DFT results

We ran harmonic transition-state theory on rev-vdW-DF2 on the reaction CHCHC* + O* → CCHC* + OH* on Rh(211) (remark: this method missed its lab check on barriers; a much lower path may exist) and found that its log10 of the forward rate constant in s⁻¹ (200 °C, per site at unit coverages) is -1.7, its log10 of the forward rate constant in s⁻¹ (300 °C, per site at unit coverages) is 0.9, its log10 of the forward rate constant in s⁻¹ (400 °C, per site at unit coverages) is 2.7 and its log10 of the backward rate constant in s⁻¹ (300 °C, per site at unit coverages) is 2.4.

When the reaction Si2H6* → 2 SiH3* on Si-terminated ZrSi2(021) (axes c < a < b) is calculated with rev-vdW-DF2 (remark: this method missed its lab check; a pose with a barely broken bond is lower; DFT didn't follow the whole path), the activation barrier from the adsorbed reactant is 0.13 eV.

We ran HSE06 ΔSCF on r2SCAN geometries on a Zn atom (neighbours O at 1.83, 1.90 and 1.92 Å; nearest metal Zn at 2.83 Å; 2.49 Å from the defect) at an O vacancy (charge +2; the missing O was bonded to 2 In and 2 Zn; nearest metals Zn at 1.9 Å, In at 2.2 Å, In at 2.3 Å, Zn at 2.5 Å and In at 3.6 Å) in a-InGaZnO (In:Ga:Zn = 3:1:2) (remark: not checked against measurements; a learned potential made the glass; without the cell's charged background, about 0.2 eV higher per unit of positive charge) and found that its core-level Zn 2p binding-energy shift (relative to its element's mean in the defect-free film) is 0.52 eV.

When O₃ on an initially clean (100) surface of TiN (coverage 0.86 per nm², reacted: split into 3 × O (on Ti), 2 O-O bonds opened) is calculated with vdW-DF2 (remark: the same calculation in r2SCAN+rVV10 missed its lab check; other products may be lower), the reactive adsorption energy from the gas (negative if exothermic) is -11.19 eV.

When the CsCl-type NiAl(110) / Si-terminated fluorite CoSi2(111) junction (listed from the bottom up, strained by up to 2.8%, each crystal's close-packed rows turned from the last one's by 9°) is calculated with DFT-r2SCAN (remark: an idealized interface), the interlayer spacing (between the lower NiAl and the upper CoSi2) is 1.94 Å, the shortest Al-Si distance (between the lower NiAl and the upper CoSi2) is 2.43 Å, the shortest Al-Co distance (between the lower NiAl and the upper CoSi2) is 2.59 Å, the shortest Ni-Si distance (between the lower NiAl and the upper CoSi2) is 2.20 Å and the shortest Ni-Co distance (between the lower NiAl and the upper CoSi2) is 2.60 Å.

We ran r2SCAN+rVV10 on a Si DB with three O nearest neighbours near the interface of SiO₂/4H-SiC, polar faces (4.6 Å into the amorphous SiO2 from interface 1, the Si face, (0001), of 4H-SiC against SiO2, total charge 0, reaction: Si• + HF → Si-F + H) (remark: one path at one site in one model; the released atom ends up bonded, not free; an end point may not be fully relaxed; more than one step, with one saddle converged; not checked against measurements) and found that its reverse barrier is 4.13 eV.

We ran DFT-r2SCAN on an O atom (bonded to 2 In and 2 Zn at 1.97 to 2.23 Å) in low-density a-InGaZnO₄ model with ρ = 4.75 g·cm⁻³ (defect-free, quenched sample 2) (remark: such values missed their lab check; a learned potential made the glass) and found that its quadrupole coupling C_Q of ¹⁷O is 4.31 MHz and its field-gradient asymmetry η is 0.29.

When the reaction Hf* + 4 F* + Ga(NMe2)3(g) → Hf vacancy + HfF3(NMe2)(g) + GaF(NMe2)2(g) at a top Hf atom (originally bonded to 6 F) on HfF4(100) (1.52 nm² cell) is calculated with rev-vdW-DF2//r2SCAN+rVV10 (remark: r2SCAN+rVV10 missed its lab check on which materials etch), the overall reaction energy per atom removed is 3.05 eV.

We ran rev-vdW-DF2 on an ordered monolayer of the thiol C10H5F17S (R-SH → RS* + H*, R = 1H,1H,2H,2H-perfluorodecyl, H* on a surface anion) on adsorbate-free α-Al₂O₃(0001) (2.04 molecules per nm², 2 per cell) (remark: this kind of calculation missed its lab check; a surface atom has sunk, which raises the work function, and another form may be as low) and found that its monolayer thickness (from the uncoated surface's top atom to the molecules', not counting H) is 9.7 Å.

When o-HfO₂:Zr (Pca2₁, 25% of cations) with the dopants filling successive neighbouring cation planes stacked along [100] (stress-free, Hf24Zr8O64 cell, uniform polarization reversal with oxygen crossing the cation planes, through Pbcm) is calculated with DFT-PBEsol (remark: not checked against measurements), the switching barrier is 161.3 meV per formula unit, the energy of the reversed state relative to the start, with the dopants left in place is 0.0 meV per formula unit and the spontaneous polarization (half the charge switched along c) is 67.3 μC/cm².

We ran DFT-PBEsol on the antipolar Pbca polymorph of ZrO₂ with cerium on 6.25% of the metal sites (each cation plane normal to the polar phase's b axis filled before the adjacent one is started) (stress-free, Zr30Ce2O64 cell) (remark: not checked against measurements) and found that its energy relative to the polar Pca21 phase is -8.4 meV per formula unit.

When the Hg_Hf defect in baddeleyite-type hafnium(IV) oxide (net spin 1 μB at charge +1 and 0 μB at charge 0) is calculated with DFT-r2SCAN, the mass-weighted displacement ΔQ between the charge states (+1/0) is 6.07 amu^½ Å and the largest displacement of an atom between the charge states (+1/0) is 0.39 Å.